a-InGaZnO4 (low density, 4.75 g/cc), In atom (neighbours O at 2.12, 2.12 and 2.13 Å; nearest metal In at 3.25 Å; 2.36 Å from the defect) with the most spin in its sphere at an O vacancy (charge +1; the missing O was bonded to 3 In and 1 Ga; nearest metals In at 2.3 Å, Ga at 2.3 Å, In at 2.4 Å, In at 2.5 Å and In at 3.6 Å); r2SCAN (remark: not checked against measurements; a learned potential made the glass; this method's Ga and In couplings were 30 to 70% too small in two measured radicals; the isotropic part lacks core polarization; this form is never the stable one in HSE06); ¹¹⁵In Fermi contact hyperfine coupling: 2397 MHz; smallest-magnitude principal value of the ¹¹⁵In hyperfine tensor: 2323 MHz; middle eigenvalue of the In-115 hyperfine matrix (ordered by magnitude): 2325 MHz; ¹¹⁵In hyperfine coupling tensor principal component (largest in magnitude): 2543 MHz